one-shot HSE06 on r2SCAN+rVV10 orbitals and geometries run on 5-cation-layer free-standing R3 HfO2(111) slab, indexed on a 5.1 × 5.1 × 5.1 Å cell, 1×2 cell, with 1 × (O²⁻ added on the positive face and O²⁻ taken off on the negative face) per 88 Å² cell, faces named by its polarization as cut (remark: not checked against measurements; the film left that phase as it relaxed, and what it became depends on the search) finished: excess energy per surface area (mean of both faces, relative to the crystal) = 0.807 J/m², energy relative to the bulk monoclinic (P21/c) phase = 432.8 meV per cation